Computed values

## As₂BaMnO₂SrZn₂ [I4mm]
BEEF-vdW results
largest on-site spin moment: 4.242 μB